Computed values

formula  space group  theory  energy relative to the composition-weighted average of MgO and MgS in their Fm-3m forms [meV/atom]
Mg2SO  P4/mmm  PBE+D3(BJ)  370.8